{"compound": "Ge dangling bond bonded to two Si atoms and one Ge atom near the interface between SiO₂ and fully relaxed Si₀.₂₅Ge₀.₇₅(001)", "system": "0.9 Å into the Si0.25Ge0.75 from interface 1, total charge 0, reaction: Ge• + H2O → Ge-OH + H", "method": "r²SCAN+rVV10 + transition-state theory with a kT/h prefactor", "remark": "one path at one site in one model; the released atom ends up bonded, not free; not checked against measurements", "lg(kf/s⁻¹), ZPE-corrected, at 125 °C": 3.3, "lg(kf/s⁻¹), ZPE-corrected, at 400 °C": 7.5}
{"compound": "SiO2 on Si0.5Ge0.5(001) strained to Si", "system": "Si dangling bond (backed by two Si and one Ge, a model of the Pb1 centre) near the interface, 1.0 Å into the Si0.5Ge0.5 from interface 1, total charge 0, reaction: Si• + NH3 → Si-NH2 + H", "method": "r²SCAN + transition-state theory with a kT/h prefactor", "remark": "one path at one site in one model; the bonds that change differ from those named; the released atom ends up bonded, not free; not checked against measurements", "lg(kf/s⁻¹), ZPE-corrected, at 125 °C": -5.8, "lg(kf/s⁻¹), ZPE-corrected, at 400 °C": 2.1}
{"compound": "regular Si-O bond near the SiO₂/4H-SiC(11-20) interface", "system": "0.2 Å into the 4H-SiC from interface 1, total charge 0, reaction: Si-O + H2O → Si-OH + H-O", "method": "r²SCAN + transition-state theory with a kT/h prefactor", "remark": "one path at one site in one model; may include a change elsewhere in the stack; not checked against measurements", "lg(kf/s⁻¹), ZPE-corrected, at 125 °C": -30.9, "lg(kf/s⁻¹), ZPE-corrected, at 400 °C": -12.8}
{"compound": "an O vacancy near the interface of amorphous La2O3 on amorphous SiO2", "system": "5.9 Å into the amorphous SiO2 from interface 1, total charge 0, reaction: Si-Si + H2 → Si-H + H-Si", "method": "r²SCAN+rVV10 + transition-state theory with a kT/h prefactor", "remark": "one path at one site in one model; not checked against measurements", "lg(kf/s⁻¹), ZPE-corrected, at 125 °C": -12.7, "lg(kf/s⁻¹), ZPE-corrected, at 400 °C": -2.0, "log10 of the ZPE-corrected reverse rate constant in s⁻¹ at 125 °C": -18.8, "log10 of the ZPE-corrected reverse rate constant in s⁻¹ at 400 °C": -5.6}
{"compound": "trivalent Si center back-bonded to two Si atoms and one O atom near the Si(001)/HfSiO₄ interface", "system": "0.7 Å into the Si from interface 1, the upper (001) face of Si against HfSiO4, total charge 0, reaction: Si-H + HF → Si-F + H2", "method": "HISS + transition-state theory with a kT/h prefactor", "remark": "one path at one site in one model; not checked against measurements", "lg(kf/s⁻¹), ZPE-corrected, at 125 °C": 6.3, "lg(kf/s⁻¹), ZPE-corrected, at 400 °C": 9.2, "log10 of the ZPE-corrected reverse rate constant in s⁻¹ at 125 °C": -8.2, "log10 of the ZPE-corrected reverse rate constant in s⁻¹ at 400 °C": 0.7}
{"compound": "As dangling bond with two Ga and one Al back bonds near the interface between Al₂O₃ and As-terminated GaAs(001)", "system": "1.0 Å into the GaAs from interface 2, the lower As-terminated (001) face of GaAs against Al2O3, total charge 0, reaction: As-H + H′2 → As-H′ + HH′", "method": "r²SCAN+rVV10 + transition-state theory with a kT/h prefactor", "remark": "one path at one site in one model; not checked against measurements", "lg(kf/s⁻¹), ZPE-corrected, at 125 °C": -6.4, "lg(kf/s⁻¹), ZPE-corrected, at 400 °C": 1.7, "log10 of the ZPE-corrected reverse rate constant in s⁻¹ at 125 °C": -8.4, "log10 of the ZPE-corrected reverse rate constant in s⁻¹ at 400 °C": 0.5}
{"compound": "unsaturated bond on a Si atom bonded to three O atoms, close to the interface of SiO₂ on Si₀.₇₅Ge₀.₂₅(001) strained to match Si", "system": "3.6 Å into the amorphous SiO2 from interface 2, total charge 0, reaction: Si-H + H2S → Si-SH + H2", "method": "HISS + transition-state theory with a kT/h prefactor", "remark": "one path at one site in one model; not checked against measurements", "lg(kf/s⁻¹), ZPE-corrected, at 125 °C": -11.5, "lg(kf/s⁻¹), ZPE-corrected, at 400 °C": -1.3}
{"compound": "In dangling-bond defect (2 As + 2 O backbonds) at the Al₂O₃/InAs(001) interface with In termination", "system": "1.0 Å into the InAs from interface 1, the upper cation-terminated (001) face of InAs against Al2O3, total charge 0, reaction: In-H → bare In + H in a nearby bond", "method": "r²SCAN + transition-state theory with a kT/h prefactor", "remark": "one path at one site in one model; the bonds that change differ from those named; HSE06 and r2SCAN have different tops; a lower spin state wasn't relaxed; not checked against measurements", "lg(kf/s⁻¹), ZPE-corrected, at 125 °C": -4.3, "lg(kf/s⁻¹), ZPE-corrected, at 400 °C": 2.9, "log10 of the ZPE-corrected reverse rate constant in s⁻¹ at 125 °C": -3.2, "log10 of the ZPE-corrected reverse rate constant in s⁻¹ at 400 °C": 3.6}
{"compound": "a Ga dangling bond (backed by two As and one O) near the interface of Al2O3 on cation-terminated In0.5Ga0.5As(001)", "system": "0.5 Å into the In0.5Ga0.5As from interface 1, the upper cation-terminated (001) face of In0.5Ga0.5As against Al2O3, total charge 0, reaction: among the atoms of Ga• + HCl, a step that breaks As-In, In-O, O-Al and Cl-H and forms In-O, In-Cl, Ga-H and Al-O", "method": "HISS + transition-state theory with a kT/h prefactor", "remark": "one path at one site in one model; a more direct path may be much lower; the reactants have a lower arrangement; not checked against measurements", "lg(kf/s⁻¹), ZPE-corrected, at 125 °C": 10.2, "lg(kf/s⁻¹), ZPE-corrected, at 400 °C": 11.5}
{"compound": "interface-adjacent O vacancy for o-HfO₂(100) on a-SiO₂", "system": "1.9 Å into the amorphous SiO2 from interface 1, total charge 0, reaction: Si-Si + H2O → Si-OH + H-Si", "method": "r²SCAN+rVV10 + transition-state theory with a kT/h prefactor", "remark": "one path at one site in one model; the bonds that change differ from those named; not checked against measurements", "lg(kf/s⁻¹), ZPE-corrected, at 125 °C": -13.1, "lg(kf/s⁻¹), ZPE-corrected, at 400 °C": -2.3, "log10 of the ZPE-corrected reverse rate constant in s⁻¹ at 125 °C": -7.5, "log10 of the ZPE-corrected reverse rate constant in s⁻¹ at 400 °C": 1.1}
{"compound": "O vacancy near the amorphous Y₂O₃/amorphous SiO₂ interface", "system": "1.3 Å into the amorphous Y2O3 from interface 1, total charge 0, reaction: among the atoms of the O vacancy + H2, a step that breaks Y-O, Y-H, Y-O and Y-H and forms Y-H, Y-O, Y-H and Y-H", "method": "RPBE + transition-state theory with a kT/h prefactor", "remark": "one path at one site in one model; a more direct path may be much lower; an end point may not be fully relaxed; more than one step, with one saddle converged; not checked against measurements", "lg(kf/s⁻¹), ZPE-corrected, at 125 °C": -0.3, "lg(kf/s⁻¹), ZPE-corrected, at 400 °C": 5.3}
{"compound": "unsaturated bond on a Ge atom bonded to three other Ge atoms, close to the interface of SiO₂ on Ge(001)", "system": "1.1 Å into the Ge from interface 2, total charge +1, reaction: Ge-H + H on an anion → bare Ge + H2", "method": "r²SCAN + transition-state theory with a kT/h prefactor", "remark": "one path at one site in one model; the reactants have a lower arrangement; r2SCAN's zero-point terms may not suit the hybrids; not checked against measurements", "lg(kf/s⁻¹), ZPE-corrected, at 125 °C": 7.3, "lg(kf/s⁻¹), ZPE-corrected, at 400 °C": 9.8}